Computed values

We ran DFT-r2SCAN on BeAg2GeS4 (#121) (lattice fixed to that of BeAg2SnS4) (remark: without LO-TO splitting) and found that its highest phonon wavenumber at q = 0 (without LO–TO splitting) is 491 1/cm.